Computed values

rev-vdW-DF2 run on a-InGaZnO4 terminated by OH at an areal density of 6.9 nm⁻², band of the O-H stretch of weakly hydrogen-bonded OH bonded to two Zn (one mode per cell) at the reacting site after the step O-H* + HfCl4 → O-HfCl3* + HCl, simulation cell of 1.2 nm² (remark: not checked against measurements; one small patch, and a learned potential made the glass; the product may have lower forms) finished: out-of-plane IR intensity per cell = 61 km/mol